Computed values

| Crystal | System | Theory | Remark | Result |
|---|---|---|---|---|
| amorphous In-Ga-Zn oxide (In:Ga:Zn = 1:3:6) | O atom (bonded to 1 Ga and 2 Zn at 1.81 to 1.97 Å) (the higher in coupling of 2 such), defect-free, quenched sample 8 | LAK on r2SCAN geometries | such values missed their lab check; a learned potential made the glass | NQCC C_Q for ¹⁷O 4.31 MHz |
| C on O's site with added H near the interface of amorphous Al2O3 on β-Ga2O3(-201) | interface 1, 3.4 Å deep in β-Ga2O3 | DFT (r2SCAN) | one site in one model; includes a wider rearrangement of the stack; an unsure charge correction; its depth differs with its charge; not checked against measurements | passivation reaction energy (negative if exothermic) exchanging atoms with H2 molecules (Fermi level at mid-gap of β-Ga2O3) -0.32 eV |
| amorphous phase of InGaZnO4 (270 K/ps quench) | O atom (of a hydroxyl; neighbours Ga at 1.88 Å (which has 4 O), In at 2.24 Å (6 O), Zn at 2.25 Å (5 O); H at 1.001 Å; 1.0 Å from the defect) at interstitial H (charge +1; as a hydroxyl; nearest metals Ga at 2.3 Å, Ga at 2.7 Å, Zn at 2.7 Å, In at 2.8 Å and Zn at 3.0 Å), spectral broadening 1 eV, measured ZnO peak used as the energy calibration standard | LAK with a full core hole on r2SCAN geometries | not checked against measurements; a learned potential made the glass | cross section at the 1st of 3 maxima in the O K-edge NEXAFS spectrum 0.95 Mb; cross section at the 2nd of 3 maxima in the O K-edge NEXAFS 1.55 Mb; photoabsorption cross-section σ at the 3rd of 3 O K-edge peaks 0.80 Mb |
| clean InP(110) slab | band of the torsion of CH3 bonded to N (mixed with the skeletal bend at N bonded to two C and In; skeletal bend at In bonded to N and three P; one mode per cell) at the reacting site after the step SiMe3(NMe2) → SiMe3* + NMe2*, lateral cell size 1.5 nm² | DFT-PBEsol | not checked against measurements; the product may have lower forms; rough, from few k-points | IR band intensity per simulation cell (sum over both field directions parallel to the surface) 1.9 km/mol |
| interstitial H near the Al2SiO5/GaN(0001) interface | 2.5 Å into the amorphous Al2SiO5 from interface 1, the Ga face, (0001), of GaN against Al2SiO5, bonded to 1 O at charge +1, bonded to 1 Al + 1 Si at charge -1 | TASK | one site in one model; a metastable level in HSE06; includes a wider rearrangement of the stack; the same calculation in HSE06 missed its lab check | Et − Ev (0/-1), GaN 0.58 eV |
| H-saturated Si(100)-2×1 (two H per dimer, one on each Si) | gain peak (mostly the symmetric C-H stretch of CH3 bonded to O; the higher in wavenumber of 2 such) in the infrared difference spectrum (after less before, reacting groups only, field normal to the surface, 20 cm-1 line width) of the step Si-H* + SiPh(OMe)3 → Si-SiPh(OMe)2* + MeOH, lateral cell size 1.2 nm² | r2SCAN+rVV10 | the product may have lower forms | harmonic frequency 2988 cm-1 |
| gas-phase oxidative addition of CH4 to NiCl2 to form NiH(CH3)Cl2 | - | ωB97X-D3(BJ) | - | Hirshfeld charge q_Ni in reactant 1 0.41 e; reacting C-H bond distance in reactant 2 1.10 Å; MBO of the reacting C–H bond in reactant 2 1.00; Hirshfeld atomic charge q(C) in the second reactant -0.17 e |
| non-crystalline In-Ga oxide of metal composition In:Ga = 2:1 | In atom (with a share of the trapped electrons; neighbours O at 2.12, 2.19, 2.20 and 2.27 Å; nearest metal In at 2.77 Å; 3.79 Å from the defect) at interstitial H (charge -1; as a hydroxyl; nearest metals In at 2.4 Å, In at 2.5 Å, In at 2.5 Å, In at 2.6 Å and Ga at 3.0 Å) | r2SCAN ΔSCF | not checked against measurements; a learned potential made the glass; metals trap two of the electrons, and in HSE06 such forms are almost never as stable as charge +1; includes a lasting rearrangement of the glass; without the cell's charged background, about 0.2 eV higher per unit of positive charge | indium 3d core-level binding energy minus its mean value in the film without defects -0.52 eV |
| (Mg, Ti)-codoped w-AlN with Mg on 8.33% and Ti on 8.33% of cation sites | Al40Mg4Ti4N48 SQS (one configuration), (0001) film strained biaxially by +1%, homogeneous +P to -P or reverse switching through the layered hexagonal structure | r2SCAN+rVV10 | - | volume per cation site at the transition state 19.05 Å³; c/a (TS) 1.370; calculated electronic band gap (at the transition state) 1.33 eV |
| clean bixbyite Y2O3(111) surface | etch step *OH + *OH → *O + H2O(g) (H2O forming from OH and a neighbouring OH; once the site has reacted with 2 HBr), periodic slab with a lateral area of 1.94 nm² | rev-vdW-DF2//r2SCAN+rVV10 | not checked against measurements; a better way to the gas may need less; the initial surface may have a lower form; the saddle may be that of another motion | overall reaction barrier, taken as the greatest climb from any state to a later one on the energy profile including desorption 3.28 eV |
| Si(GeH3)3–OH + H3O⁺(aq) (Si–O acid hydrolysis, SiGe cluster model) | microsolvated by 3 extra waters, 1 mol/L etchant, associative route | r2SCAN-D4/SMD//B3LYP-D4 | this method missed its lab check; in ωB97M-V/SMD it lies below a neighboring minimum, so is no barrier from that side; probably too high, as the hydronium must stay beside the bond | free energy of TS1 (Si–O formation with H transfer) relative to the isolated reactants at 25 °C 65.6 kJ/mol; free energy of the second transition state (Si–O bond breaking and hydrogen transfer) with respect to the isolated reactants at 25 °C 66.9 kJ/mol |
| reaction Ir(acac)(CO)2(g) + 27/2 O3(g) → Ir(s) + 7 CO2(g) + 27/2 O2(g) + 7/2 H2O(g) | acac: acetylacetonate | ωB97M(2) with measured sublimation enthalpies | the same calculation in ωB97M-V missed its lab check | ΔHr at 298 K -54.29 eV |
| O vacancy holding one H in amorphous In-La oxide (In:La = 5:1) | Fermi level at the conduction band minimum (CBM), statistics over 5 possible electron trap sites | HISS | a learned potential made the glass; not checked against measurements | fraction of sites with stable charge state +1 100 % |
| the reaction Rh(C2H4)2(Cp)* → Rh(cyclo[CCHCHCHCH])(C2H4)2* + H* on Rh(111) | - | harmonic transition-state theory on optB88-vdW//rev-vdW-DF2 | the same calculation in rev-vdW-DF2 missed its lab check on barriers; an adsorbate's ring lies on the surface, and has nearly left its metal | log10 kb (s⁻¹ per site, unit coverages) at 300 °C -6.3 |
| Zr-site Ag in amorphous ZrB2 | site-averaged | PBEsol on r2SCAN geometries | not checked against measurements; a learned potential made the glass | ΔE_sub, reference: bulk Ag, bulk Zr 3.08 eV |
| bimolecular gas-phase exchange Si(CH2CH3)2(CH3)2 + Zn(C2H5)2 → Si(CH2CH3)3(CH3) + Zn(C2H5)(CH3) | - | PW6B95-D3(BJ)//ωB97X-D3(BJ) | not checked against measurements | activation enthalpy at 298 K relative to the separated reactants on the singlet surface 202.0 kJ/mol |